Compound	Space group	Case	Method	Mean in-plane stress, positive in tension [GPa]
BrClK$_2$	#166	-3% (0001) biaxial strain, out-of-plane dimension fixed	DFT (PBEsol)	-1.346
In4AlGaSb6	P3m1, trigonal	-1.6% biaxial strain in the (0001) plane	DFT (PBE)	-1.436